compound & space group & method & remark & ΔE_f [eV atom⁻¹] \\
\hline
ErMnFe4 & F-43m & PET-OMat-S (machine-learned potential) & - & 0.02 \\
TiIrRuGe & I-4m2 & AM05 & doubtful: it includes the strain energy of another functional's geometry & -0.63 \\
NaH2SI & Pmma, no. 51 & r²SCAN+SOC & - & -0.73 \\
RbSrMg4 & F-43m, no. 216 & DFT (PBEsol) & - & 0.07 \\
Pb4Ir2Pt2C3N & Fmmm, no. 69 & SG4 & - & 0.75 \\
W3Mo3SnGe & R3, no. 146 & DFT (r2SCAN) & - & 0.13 \\
TiCu3 & Fm-3m, no. 225 & r²SCAN+D3(BJ) & - & -0.08 \\
AgAlO2 & I-42d & DFT (PBEsol) & - & -1.88 \\